{"compound": "Hf₂S", "space_group": "P6₃/mmc", "system": "+2.4% equibiaxial strain in (10-10)", "method": "PBEsol", "energy relative to the unstrained cell [meV/atom]": 16.95, "mean in-plane stress, positive in tension [GPa]": 5.901}
{"compound": "Ag₃LiO₂", "space_group": "Pn-3m", "method": "HSE06", "calculated band gap [eV]": 0.00}
{"compound": "PdCs₂H₆", "space_group": "Fm-3m", "method": "r²SCAN", "calculated band gap [eV]": 3.75}
{"compound": "LuScIn4S8", "space_group": "C2/m", "method": "HSE06", "density of states within about 0.4 eV of the Fermi level [states/eV per atom]": 0.330, "energy of mixing from ScIn2S4 and LuIn2S4 in the Imma structure [meV/atom]": 3.185}
{"compound": "Al₄CuCo₃", "space_group": "P4/mmm", "method": "SevenNet-0 (machine-learned potential)", "energy of formation [eV per atom]": -0.53}
{"compound": "Sc3ZrCu2", "space_group": "P4/mmm", "system": "-2.4% biaxial strain in the (001) plane", "method": "r²SCAN", "lattice constant a [Å]": 3.148, "lattice constant c [Å]": 11.34, "density [g/cm³]": 5.219, "mean distance to the nearest neighbour [Å]": 2.839, "shortest distance from Cu to its first shell of neighbours [Å]": 2.773, "longest distance from Cu to its first shell of neighbours [Å]": 2.784}
{"compound": "4H-SnS₂", "method": "r2SCAN0", "calculated smallest direct gap [eV]": 3.313, "experimental value": "SnS2 (CdI2 type (C6), P-3m1): smallest direct gap = 2.88 eV (direct transition, optical absorption)"}
{"compound": "CuFr₅O₂Po", "space_group": "P4/mmm", "system": "ε_[110] = +1%, uniaxial", "method": "LC-ωPBE", "calculated smallest direct gap [eV]": 6.049}
{"compound": "GaAl₃Se₂S₂", "space_group": "Pm", "method": "rVV10", "bulk modulus [GPa]": 33}
{"compound": "ZnSc₂O₄", "space_group": "R3m", "method": "PBEsol", "energy of formation [eV per atom]": -2.93}
{"compound": "ZnK₂GeCl₆", "space_group": "R3", "system": "+1.5% equibiaxial strain in (10-10)", "method": "HSE06", "remark": "without LO-TO splitting", "top optical phonon [cm⁻¹]": 346}
{"compound": "ZrCs₂Br₆", "space_group": "P-3m1", "method": "r²SCAN", "energy of formation [eV per atom]": -2.03, "experimental value": "ZrCs2Br6 (Fm-3m): formation enthalpy = -1665 kJ/mol, or -1.917 eV/atom (298 K)"}
{"compound": "NiCuGe₃O₈", "space_group": "Cm", "method": "SOGGA", "remark": "doubtful: the gap is so narrow that the bands may be inverted", "mean electron mass [electron masses]": 3.88}
{"compound": "Mo₃Nb₂Ti", "space_group": "Cmm2", "system": "+3.6% equibiaxial strain in (100), other strain components zero", "method": "vdW-DF2", "density of states within about 0.2 eV of the Fermi level [states/eV per atom]": 1.235, "energy relative to the unstrained cell [meV/atom]": 47.82, "mean in-plane stress, positive in tension [GPa]": 11.44}
{"compound": "GaHg₂AgSe₄", "space_group": "I-42m", "method": "BEEF-vdW", "volume [Å³ per atom]": 29.1}
{"compound": "Pb2Cd2S3Se", "space_group": "R-3m", "system": "+2.4% shear strain between [1-100] and [0001]", "method": "LAK", "calculated band gap [eV]": 1.17}
{"compound": "NbTaLi₂O₆", "space_group": "Imm2", "method": "LDA", "remark": "doubtful: it includes the strain energy of another functional's geometry", "energy of formation [eV per atom]": -2.87}
{"compound": "MnGaSi", "space_group": "I4/mmm", "method": "HSE12s", "density of states within about 0.2 eV of the Fermi level [states/eV per atom]": 0.176}
{"compound": "Nb3RuMo4", "space_group": "P4/mmm", "method": "PBEsol", "bulk modulus [GPa]": 245}
{"compound": "NaK₃Cs₂H₄Br₂", "space_group": "Amm2", "method": "PET-MAD-S 1.6+D3(BJ) (machine-learned potential)", "lowest optical phonon at the zone centre (negative if imaginary) [cm⁻¹]": 39.07}
{"compound": "Sc₃S₄", "space_group": "I4/mmm", "system": "-1.6% equibiaxial strain in (100)", "method": "HSE06", "calculated band gap [eV]": 0.00}
{"compound": "InCu₄Ca", "space_group": "F-43m", "method": "rMS-RPBEl", "volume [Å³ per atom]": 15.7}
{"compound": "BaCaPBr", "space_group": "R3m", "method": "r²SCAN", "volume [Å³ per atom]": 32.2}
{"compound": "LiAsCO", "space_group": "Cmcm", "method": "r2SCAN+D3(BJ)", "energy of formation [eV per atom]": -0.53}
{"compound": "ZnCdMg₂O₄", "space_group": "R3m", "system": "ε_[0001] = +2%, uniaxial", "method": "MACE-MPA-0 (machine-learned potential)", "energy relative to the unstrained cell [meV/atom]": 3.102, "uniaxial stress, positive in tension [GPa]": 4.681}
{"compound": "Cd₆Te₅Se", "space_group": "Cm", "system": "+1.5% equibiaxial strain in (010)", "method": "TPSSh", "calculated band gap [eV]": 1.14}
{"compound": "Zn₂Mg₂S₃Te", "space_group": "R3m", "system": "+0.75% equibiaxial strain in (0001)", "method": "HSE06", "lattice constant a [Å]": 4.064, "lattice constant c [Å]": 40.03, "density [g/cm³]": 3.507, "mean distance to the nearest neighbour [Å]": 2.428, "shortest distance from Zn to its first shell of neighbours [Å]": 2.345, "longest distance from Zn to its first shell of neighbours [Å]": 2.446}
{"compound": "ZnCdSeTe", "space_group": "I2₁2₁2₁", "system": "external pressure of 4 GPa", "method": "Stillinger-Weber (force field)", "lowest optical phonon at the zone centre (negative if imaginary) [cm⁻¹]": 93.05}
{"compound": "InB₄As₂P₃", "space_group": "R3m", "method": "MACE-MPA-0 (machine-learned potential)", "remark": "doubtful: it relaxed to a cell whose proportions differ from the given one's by over 8%", "shear modulus (Hill average) [GPa]": 35.83, "Young's modulus (Hill average) [GPa]": 97.40, "elastic constant C11 [GPa]": 202.0, "elastic constant C12 [GPa]": 77.71, "elastic constant C13 [GPa]": 93.97, "elastic constant C33 [GPa]": 125.7}
{"compound": "SbPO₅", "space_group": "P4/nmm", "method": "r²SCAN", "static permittivity": 8.8}
{"compound": "CuAg₉", "space_group": "P4/mmm", "method": "r2SCAN+SOC", "volume [Å³ per atom]": 16.7}
{"compound": "Sn₂CaSr₃O₈", "space_group": "Pm", "method": "HSE06", "energy of formation [eV per atom]": -2.43}